Calculated properties

fluorite-type platinum dialuminide (space group Fm-3m), point defect Cr_{Pt}, 1 in every 8 substituted
functional: optB88-vdW
electronic density of states near the Fermi level (within about 0.4 eV): 0.462 states/eV per atom
spin polarization around the Fermi energy: -9.42 %
total magnetic moment per cell: 3.138 Bohr magnetons
maximum atom-resolved spin moment: 2.845 Bohr magnetons